{"formula": "monoclinic In4S2Se3Te", "sg": "Pm", "case": "at 1.5 gigapascals", "xc": "r2SCAN+D3(BJ)", "longest distance from Se to its first shell of neighbours [Å]": 2.698, "change in volume [%]": -4.587}
{"formula": "orthorhombic BeSe2", "sg": "Pnnm", "xc": "HSE06", "longest distance from Se to its first shell of neighbours [Å]": 2.460}
{"formula": "orthorhombic Pt3Se", "sg": "Cmcm", "case": "at 8 gigapascals", "xc": "r2SCAN", "longest distance from Se to its first shell of neighbours [Å]": 3.023, "change in volume [%]": -5.692}
{"formula": "orthorhombic Ni2SeTeY7", "sg": "Imm2", "case": "+1% [001] uniaxial strain", "xc": "r2SCAN", "longest distance from Se to its first shell of neighbours [Å]": 3.238, "mean transverse strain [%]": -0.269}
{"formula": "ZrSn2S4Se2", "sg": "Cm", "case": "+0.8% uniaxial strain along [010]", "xc": "HSE06+D3", "longest distance from Se to its first shell of neighbours [Å]": 2.796, "mean transverse strain [%]": -0.198}
{"formula": "orthorhombic AsCu3S2Se2", "sg": "Fmm2", "case": "(100) in-plane biaxial strain of +2.4%", "xc": "r2SCAN", "longest distance from Se to its first shell of neighbours [Å]": 2.452, "strain normal to the (100) plane [%]": -1.859}
{"formula": "monoclinic arsenic monoselenide (AsSe)", "sg": "P21/c", "case": "at 4 gigapascals", "xc": "r2SCAN+D3(BJ)", "longest distance from Se to its first shell of neighbours [Å]": 2.417, "change in volume [%]": -14.77}
{"formula": "orthorhombic scandium sesquiselenide (Sc2Se3)", "sg": "Fddd", "xc": "r2SCAN", "longest distance from Se to its first shell of neighbours [Å]": 2.735}
{"formula": "NaMg2AlSeS3", "sg": "Cm", "case": "+1% biaxial strain in the (010) plane", "xc": "HSE06", "longest distance from Se to its first shell of neighbours [Å]": 2.816, "strain normal to the (010) plane [%]": -1.048}
{"formula": "monoclinic Cd4Pb2Se3Te3", "sg": "Cm", "case": "at 3 gigapascals", "xc": "PBEsol", "longest distance from Se to its first shell of neighbours [Å]": 2.795, "change in volume [%]": -8.176}
{"formula": "orthorhombic LaSSe2Yb", "sg": "Cmc21", "case": "+0.75% [010] uniaxial strain", "xc": "HSE06", "longest distance from Se to its first shell of neighbours [Å]": 2.954, "mean transverse strain [%]": -0.238}
{"formula": "triclinic C18H22Al2O4Se2", "sg": "P-1", "case": "at 2 gigapascals", "xc": "HSE06+D3", "longest distance from Se to its first shell of neighbours [Å]": 1.902, "change in volume [%]": -13.08}